First-principles data

The (100) surface of BaGaSbF (P4/nmm) (9.6 Å film) was studied in r2SCAN, where its mean nearest-neighbor separation equals 2.637 Å, its separation of the film's two opposite outermost atomic planes equals 7.497 Å and its min. internuclear distance equals 2.547 Å.
the Ir3 Zn1 (100) surface (No. 139) (3.8 Å thick) was studied in r2SCAN, where its mean nearest-neighbor separation equals 2.547 Å, its separation of the film's two opposite outermost atomic planes equals 2.768 Å and its min. internuclear distance equals 2.510 Å.
Within HSE06, the Cl4 Cu2 K1 Li1 (010) surface (No. 23) (11.0 Å thick) is found to have a mean nearest-neighbor separation of 2.302 Å, a separation of the film's two opposite outermost atomic planes of 10.19 Å and a min. internuclear distance of 2.133 Å.
Within r2SCAN, the Co2 Mo1 Ti3 (101) surface (No. 123) (5.7 Å thick) is found to have a mean nearest-neighbor separation of 2.437 Å, a separation of the film's two opposite outermost atomic planes of 4.516 Å and a min. internuclear distance of 2.368 Å.
the As1 Ca2 Cu2 P1 (112̄0) surface (No. 187) (6.1 Å thick) was studied in r2SCAN, where its mean nearest-neighbor separation equals 2.479 Å, its separation of the film's two opposite outermost atomic planes equals 4.464 Å and its min. internuclear distance equals 2.238 Å.
the Hf1 Mg1 Sc2 (101̄0) surface (No. 166) (5.5 Å thick) was studied in r2SCAN, where its mean nearest-neighbor separation equals 3.010 Å, its separation of the film's two opposite outermost atomic planes equals 5.524 Å and its min. internuclear distance equals 2.886 Å.
Within r2SCAN, the As1 Ba2 O1 P1 Zn2 (010) surface (No. 8) (10.1 Å thick) is found to have a mean nearest-neighbor separation of 2.308 Å, a separation of the film's two opposite outermost atomic planes of 8.723 Å and a min. internuclear distance of 1.941 Å.
the Ag1 Au1 Sc1 (110) surface (No. 123) (9.9 Å thick) was studied in r2SCAN, where its mean nearest-neighbor separation equals 2.851 Å, its separation of the film's two opposite outermost atomic planes equals 7.642 Å and its min. internuclear distance equals 2.829 Å.
A (110)-oriented slab of Ba1 Ca2 Mg1 (thickness t ≈ 12 Å (ordered-cell indices), La substitution at the outermost Ca sites) was studied in PBEsol, where its mean nearest-neighbor separation equals 3.396 Å, its distance between the outermost atomic planes equals 9.360 Å and its minimum distance d_min from a substitution site to any atom in the rest of the slab equals 3.278 Å.
Within PBEsol, a (100) film of TaWO4 (about 8 Å thick ({001} on the underlying tetragonal axes), with Ru for the outermost Ta) is found to have a mean nearest-neighbor separation of 1.925 Å, a distance between the outermost atomic planes of 7.136 Å and a minimum distance d_min from a substitution site to any atom in the rest of the slab of 1.984 Å.
the Ag2 In3 (110) surface (No. 12) (9.0 Å thick) was studied in r2SCAN, where its mean nearest-neighbor separation equals 2.844 Å, its separation of the film's two opposite outermost atomic planes equals 7.372 Å and its min. internuclear distance equals 2.789 Å.
Within PBEsol, the V1 W1 (100) surface (No. 65) (13.8 Å thick) is found to have a mean nearest-neighbor separation of 2.583 Å, a separation of the film's two opposite outermost atomic planes of 12.02 Å and a min. internuclear distance of 2.537 Å.
The (10-10) surface of LaScNiP2 (P63mc) (10.4 Å film) was studied in r2SCAN, where its mean nearest-neighbor separation equals 2.520 Å, its separation of the film's two opposite outermost atomic planes equals 9.008 Å and its min. internuclear distance equals 2.219 Å.
the Ag2 Au5 Pd2 (001) surface (No. 12) (8.1 Å thick) was studied in r2SCAN, where its mean nearest-neighbor separation equals 2.770 Å, its separation of the film's two opposite outermost atomic planes equals 6.875 Å and its min. internuclear distance equals 2.728 Å.
the Cd2 Mg1 Se3 (101̄0) surface (No. 164) (10.3 Å thick) was studied in HSE06, where its mean nearest-neighbor separation equals 2.610 Å, its separation of the film's two opposite outermost atomic planes equals 8.974 Å and its min. internuclear distance equals 2.537 Å.
A two-dimensional crystal of Hf1 S2 Se2 Zr1 (No. 12) (1 layer thick) was studied in r2SCAN+D3(BJ), where its mean nearest-neighbor separation equals 2.585 Å, its distance between the outermost atomic planes equals 3.180 Å, its cell length a equals 3.722 Å and its lattice parameter b equals 6.430 Å.
the Ag1 Au2 Co1 In1 (112̄0) surface (No. 156) (8.7 Å thick) was studied in r2SCAN, where its mean nearest-neighbor separation equals 2.656 Å, its separation of the film's two opposite outermost atomic planes equals 6.882 Å and its min. internuclear distance equals 2.584 Å.
Within r2SCAN, the (101) surface of Sc5PtNi4 (P4/mmm) (9.3 Å film) is found to have a mean nearest-neighbor separation of 2.617 Å, a separation of the film's two opposite outermost atomic planes of 8.680 Å and a min. internuclear distance of 2.522 Å.
the Al1 Ga3 Pt2 Sc2 (010) surface (No. 8) (8.4 Å thick) was studied in r2SCAN, where its mean nearest-neighbor separation equals 2.586 Å, its separation of the film's two opposite outermost atomic planes equals 6.611 Å and its min. internuclear distance equals 2.497 Å.
Within r2SCAN, the Ca1 Cu1 La1 Ni1 (010) surface (No. 38) (5.9 Å thick) is found to have a mean nearest-neighbor separation of 2.711 Å, a separation of the film's two opposite outermost atomic planes of 4.116 Å and a min. internuclear distance of 2.460 Å.
Within r2SCAN, the Pt5 W1 (010) surface (No. 65) (17.6 Å thick) is found to have a mean nearest-neighbor separation of 2.702 Å, a separation of the film's two opposite outermost atomic planes of 15.44 Å and a min. internuclear distance of 2.675 Å.
Within r2SCAN, the Ga2 Ge1 Rh2 (101̄0) surface (No. 164) (14.3 Å thick) is found to have a mean nearest-neighbor separation of 2.480 Å, a separation of the film's two opposite outermost atomic planes of 12.96 Å and a min. internuclear distance of 2.384 Å.
A two-dimensional crystal of Sc1 Se5 (No. 63) (number of layers: 2) was studied in r2SCAN+D3(BJ), where its mean nearest-neighbor separation equals 2.507 Å, its distance between the outermost atomic planes equals 12.85 Å and its mean interlayer spacing ⟨d⟩ equals 7.153 Å.
Within r2SCAN, the (100) surface of Zr4Mn (I4/m) (11.7 Å film) is found to have a mean nearest-neighbor separation of 2.702 Å, a separation of the film's two opposite outermost atomic planes of 10.74 Å and a min. internuclear distance of 2.528 Å.